DFT-r2SCAN gives HfON0.67 glass (remark: a learned potential made the glass) a static dielectric constant of 25.5.
DFT-r2SCAN gives amorphous Ge29Si12S59 (remark: a learned potential made the glass) a static dielectric constant of 10.6.
DFT-r2SCAN predicts that amorphous Sb42Se58 (remark: a learned potential made the glass) has a static dielectric constant of 28.9.
DFT-r2SCAN predicts that Y0.83Sr0.17O0.59N0.55 glass (remark: a learned potential made the glass) has a static dielectric constant of 19.5.
DFT-r2SCAN predicts that (HfO2)0.659(Ta2O5)0.176(SiO2)0.165 glass (remark: a learned potential made the glass) has a static dielectric constant of 15.9.
DFT-r2SCAN predicts that Hf0.31Y0.29La0.26Si0.14O1.28N0.3 glass (remark: a learned potential made the glass) has a static dielectric constant of 19.8.
DFT-r2SCAN predicts that H46B44C10 glass (mass density 1.953 g cm⁻³) (remark: a learned potential made the glass) has a static dielectric constant of 8.01.
DFT-r2SCAN gives Si0.87Al0.13O0.58N0.9 glass (remark: a learned potential made the glass) a static dielectric constant of 7.34.
DFT-r2SCAN predicts that (In2O3)0.517(Al2O3)0.207(GeO2)0.276 glass (remark: a learned potential made the glass) has a static dielectric constant of 13.5.
DFT-r2SCAN gives Hf0.31Zr0.31Al0.25Si0.13O1.18N0.46 glass (remark: a learned potential made the glass) a static dielectric constant of 18.5.
DFT-r2SCAN predicts that Hf0.8Zr0.11Mg0.09O1.06N0.57 glass (remark: a learned potential made the glass) has a static dielectric constant of 23.3.
DFT-r2SCAN gives (SnO2)0.66(MgO)0.25(SiO2)0.09 glass (remark: a learned potential made the glass) a static dielectric constant of 12.1.
DFT-r2SCAN predicts that amorphous Zn35Ge27In26Si12 oxide (remark: a learned potential made the glass) has a static dielectric constant of 11.0.
DFT-r2SCAN gives (TiO2)0.667(Nb2O5)0.111(ZrO2)0.222 glass (remark: a learned potential made the glass) a static dielectric constant of 30.1.
DFT-r2SCAN gives SnO2–In2O3 glass (82.4 mol% SnO2, 17.6 mol% In2O3) (remark: a learned potential made the glass) a static dielectric constant of 14.7.
DFT-r2SCAN gives Al0.34Hf0.33Si0.33O1.67N0.11 glass (remark: a learned potential made the glass) a static dielectric constant of 10.3.
DFT-r2SCAN gives amorphous Hf42Al22La19Zr17 oxide (remark: a learned potential made the glass) a static dielectric constant of 19.7.
DFT-r2SCAN gives Si0.79Al0.12Zr0.09O0.5N0.96 glass (remark: a learned potential made the glass) a static dielectric constant of 9.57.
DFT-r2SCAN gives amorphous Zn46In31Zr23 oxide (remark: a learned potential made the glass) a static dielectric constant of 16.7.
DFT-r2SCAN gives amorphous Sn68Zn14Hf12Ge6 oxide (remark: a learned potential made the glass) a static dielectric constant of 14.7.
DFT-r2SCAN gives Si0.53Mg0.47O0.75N0.52 glass (remark: a learned potential made the glass) a static dielectric constant of 8.77.
DFT-r2SCAN gives amorphous In50Sn50 oxide (remark: a learned potential made the glass) a static dielectric constant of 16.0.
DFT-r2SCAN gives amorphous Ge20Te58Se22 (remark: a learned potential made the glass) a static dielectric constant of 27.6.
DFT-r2SCAN predicts that melt-quenched amorphous Nb0.54Hf0.46O2.27 (remark: a learned potential made the glass) has a static dielectric constant of 20.8.